Computed values

K4ZnP2 (R-3m), Eu substituting for K (10-fold site), 1 in 16; r2SCAN meta-GGA (remark: doubtful); net spin moment of the cell 7.001 μB; largest spin moment on one atom 6.879 μB
Y2ScInN4 (R3m), neutral Sc-on-In antisite, 32-atom cell; DFT (PBEsol); mean outward shift of the defect site's first shell of neighbours -0.049 Å; largest shift of a host atom 0.059 Å
pyrite-type MgTe2 (111) (Pa-3), 8.2 Å film; LAK (remark: doubtful: it includes the strain energy of another functional's geometry); surface energy 0.64 J/m²
ReO3-type WO3, H substituting for O, 1 in 24; DFT (PBE) (remark: doubtful: it includes the strain energy of another functional's geometry); substitution energy 2.45 eV
PtNiSi2 (010) (Pmn2_1), 10.8 Å film; DFT (PBE); work function 4.87 eV
BaHg (Pm-3m); DFT (PBE); calculated band gap 0.00 eV [observed: band gap = 0 eV (CsCl type, a metal, no gap)]
HfTiSi2O8 (I-4m2); DFT (PBEsol); lattice constant a 6.450 Å; lattice constant c 5.915 Å
CoNiCu (I4mm); MACE-MPA-0 (machine-learned potential); bulk modulus 172 GPa
MnP-type NiSi; AM05; density of states within about 0.4 eV of the Fermi level 0.290 states/eV per atom
beta-NiH (110), 6.5 Å film; DFT-LDA (remark: doubtful: it includes the strain energy of another functional's geometry); surface energy 2.17 J/m²
α-PbO2-type GeO2 (001) (Pbcn), 4.8 Å film; DFT (PBE); calculated smallest direct gap 2.868 eV [observed: bulk GeO2 (rutile, P42/mnm): band gap = 4.6 eV]
tetragonal WSi2 (001) (I4/mmm), 11.8 Å film; PW91; density of states within about 0.2 eV of the Fermi level 0.507 states/eV per atom
Hf3C2N (I4/mmm); LDA (VWN); density of states within about 0.2 eV of the Fermi level 0.202 states/eV per atom
Zr2S2SeTe (Pm), sheet, 1 layer; DFT-LDA (remark: doubtful); density of states within about 0.2 eV of the Fermi level 0.140 states/eV per atom
Zr2NbMoC4 (P-1), N substituting for C (next to 2 Mo, 1 Nb and 3 Zr), 1 in 16; DFT (PBE); density of states within about 0.4 eV of the Fermi level 0.340 states/eV per atom
Cr3Si (Pm-3n), Ga substituting for Si, 1 in 8; optB86b-vdW (remark: doubtful: it includes the strain energy of another functional's geometry); substitution energy 1.11 eV